{"compound": "Mg on Ga's site with added H near the interface of amorphous SiO2 on amorphous InGaZnO4 (model 2)", "system": "3.9 Å into the amorphous InGaZnO4 from interface 1", "method": "HISS", "remark": "one site in one model; a metastable level in HSE06; the glass itself may hold the carrier; the same calculation in HSE06 missed its lab check", "transition level above valence band of amorphous InGaZnO4 (+1/0) [eV]": 0.94}